DFT results

r2SCAN with spin–orbit coupling gives holes in Sr2SnSeS3 (Ama2) a highest power factor over relaxation time (300 K) of 6.7 ×10¹⁰ W/(m K² s), a highest power factor over relaxation time (600 K) of 12 ×10¹⁰ W/(m K² s) and a highest power factor over relaxation time (900 K) of 13 ×10¹⁰ W/(m K² s). HSE06 with spin–orbit coupling predicts that holes in sodium bifluoride (I4/mcm) has a highest power factor over relaxation time (300 K) of 58 ×10¹⁰ W/(m K² s), a highest power factor over relaxation time (600 K) of 88 ×10¹⁰ W/(m K² s) and a highest power factor over relaxation time (900 K) of 97 ×10¹⁰ W/(m K² s). HSE06 with spin–orbit coupling predicts that electrons in Ca2Nb2O7 (Cmc21) has a highest power factor over relaxation time (300 K) of 11 ×10¹⁰ W/(m K² s), a highest power factor over relaxation time (600 K) of 23 ×10¹⁰ W/(m K² s) and a highest power factor over relaxation time (900 K) of 31 ×10¹⁰ W/(m K² s). HSE06 with spin–orbit coupling predicts that holes in barium cadmium tantalate (P-3m1) has a highest power factor over relaxation time (300 K) of 49 ×10¹⁰ W/(m K² s), a highest power factor over relaxation time (600 K) of 76 ×10¹⁰ W/(m K² s) and a highest power factor over relaxation time (900 K) of 79 ×10¹⁰ W/(m K² s). HSE06 with spin–orbit coupling predicts that holes in BaPtAs (P2$_{1}$3) has a highest power factor over relaxation time (300 K) of 3.6 ×10¹⁰ W/(m K² s), a highest power factor over relaxation time (600 K) of 4.1 ×10¹⁰ W/(m K² s) and a highest power factor over relaxation time (900 K) of 1.3 ×10¹⁰ W/(m K² s). r2SCAN with spin–orbit coupling predicts that electron transport in SbN$_{2}$F$_{5}$ (Immm) has a highest power factor over relaxation time (300 K) of 5.4 ×10¹⁰ W/(m K² s), a highest power factor over relaxation time (600 K) of 15 ×10¹⁰ W/(m K² s) and a highest power factor over relaxation time (900 K) of 25 ×10¹⁰ W/(m K² s). HSE06 with spin–orbit coupling gives electron transport in calcium tantalum oxynitride (Pmc2$_{1}$) a highest power factor over relaxation time (300 K) of 14 ×10¹⁰ W/(m K² s), a highest power factor over relaxation time (600 K) of 40 ×10¹⁰ W/(m K² s) and a highest power factor over relaxation time (900 K) of 67 ×10¹⁰ W/(m K² s). r2SCAN with spin–orbit coupling gives holes in LiMg$_{2}$Ga (Fm-3m) (remark: The undoped crystal's own electrons and holes change the coefficient by 10 μV/K or more up to 10²¹ per cm³ at 300 K, up to 10²¹ at 600 K and up to 10²¹ at 900 K, and the second set's often at heavier doping and lower temperature too. Those values, of which some even have their sign reversed, hang on the overlap, and on giving electrons and holes the same relaxation time. r2SCAN can close a real gap. HSE06 gives these bands no gap) a highest power factor over relaxation time (300 K) of 0.20 ×10¹⁰ W/(m K² s), a highest power factor over relaxation time (600 K) of 0.88 ×10¹⁰ W/(m K² s) and a highest power factor over relaxation time (900 K) of 2.2 ×10¹⁰ W/(m K² s). r2SCAN with spin–orbit coupling gives holes in GaAlTe$_{3}$ (Cc) (remark: The undoped crystal's own electrons and holes change the coefficient by 10 μV/K or more up to 10¹⁸ per cm³ at 900 K, and the second set's often at heavier doping and lower temperature too. Those values hang on the gap, and on giving electrons and holes the same relaxation time. r2SCAN usually makes a gap too narrow. HSE06 gives these bands a gap of 1.23 eV) a highest power factor over relaxation time (300 K) of 5.0 ×10¹⁰ W/(m K² s), a highest power factor over relaxation time (600 K) of 16 ×10¹⁰ W/(m K² s) and a highest power factor over relaxation time (900 K) of 25 ×10¹⁰ W/(m K² s). HSE06 with spin–orbit coupling predicts that holes in ilmenite sodium antimonate (R-3) (remark: The holes are so heavy that they may hop rather than move in bands, which the calculation assumes) has a highest power factor over relaxation time (300 K) of 13 ×10¹⁰ W/(m K² s), a highest power factor over relaxation time (600 K) of 13 ×10¹⁰ W/(m K² s) and a highest power factor over relaxation time (900 K) of 13 ×10¹⁰ W/(m K² s). r2SCAN with spin–orbit coupling predicts that electron transport in HgAl$_{2}$S$_{4}$ (I-4) has a highest power factor over relaxation time (with a coefficient of at least 100 microvolt per K, 300 K) of 2.2 ×10¹⁰ W/(m K² s), a highest power factor over relaxation time (with a coefficient of at least 100 microvolt per K, 600 K) of 6.1 ×10¹⁰ W/(m K² s) and a highest power factor over relaxation time (with a coefficient of at least 100 microvolt per K, 900 K) of 16 ×10¹⁰ W/(m K² s). r2SCAN+U with spin–orbit coupling gives electron transport in La$_{2}$CoAlO$_{6}$ (R-3) a highest power factor over relaxation time (300 K) of 14 ×10¹⁰ W/(m K² s), a highest power factor over relaxation time (600 K) of 32 ×10¹⁰ W/(m K² s) and a highest power factor over relaxation time (900 K) of 44 ×10¹⁰ W/(m K² s).